Computed values

orthorhombic NiTeO$_3$ [Pnma] was studied in r²SCAN+U+rVV10, where its net magnetization equals 0.00 μB/atom.